formula	symmetry	system	method	remark	result
MgRuGa	Cmcm, No. 63	-	HSE06	-	bulk modulus 74 GPa
PdCd	Pnma, No. 62	-	PBEsol	-	density 10.97 g/cm³; mean distance to the nearest neighbour 2.804 Å; lattice constant a 5.063 Å; lattice constant b 4.646 Å; lattice constant c 5.634 Å; mean distance from the Cd site to its 6 nearest neighbours 2.826 Å
MgZn5S3Se3	P3m1	+2.4% biaxial strain in the (0001) plane, other dimensions held	r2SCAN	without LO-TO splitting	highest zone-center phonon frequency 347 cm-1
CaCu2As2	P-3m1	-	MACE-MPA-0 (machine-learned potential)	-	lowest optical phonon at the zone centre (negative if imaginary) 56.01 cm⁻¹
Mg2Sc6BO	Fm-3m, No. 225	-	PBEsol	-	longitudinal speed of sound in a polycrystal 6.511 km/s; transverse speed of sound in a polycrystal 3.433 km/s; elastic Debye temperature 426.7 K
Na2ThAs2	P-3m1, No. 164	-	PET-OMat-S (machine-learned potential)	-	shear modulus (Hill average) 26.79 GPa; Young's modulus (Hill average) 66.25 GPa; elastic constant C11 93.12 GPa; elastic constant C12 27.16 GPa; elastic constant C13 25.61 GPa; elastic constant C33 50.42 GPa
Sc3Bi2Se	C2/m	-	SevenNet-l3i5 (machine-learned potential)	-	volume 24.7 Å³/atom
ScTiMn4	F-43m, No. 216	-	MS1	doubtful	density of states within about 0.2 eV of the Fermi level 0.453 states/eV per atom; spin polarisation near the Fermi level 16.91 %; largest spin moment on one atom 1.257 μB
K3NaAg2Te3	Amm2, No. 38	-	PBEsol	-	formation energy -0.68 eV/atom
Sr2AsBr	R-3m, No. 166	(0001) plane strained biaxially by +2.4%	r2SCAN	-	lowest optical phonon at the zone centre (negative if imaginary) 61.40 cm⁻¹; mean electronic relative permittivity 5.060; long-wavelength refractive index (mean over directions) 2.249
ScBiS2	C2/c, No. 15	-2.4% axial strain in the [010] direction	LDA	-	lowest optical phonon at the zone centre (negative if imaginary) 42.14 cm⁻¹
FeGa2Te4	P-42m, No. 111	-3.6% strain along the [001] axis, no transverse cell relaxation	r2SCAN	not the ground state	net magnetic moment 0.57 μB/atom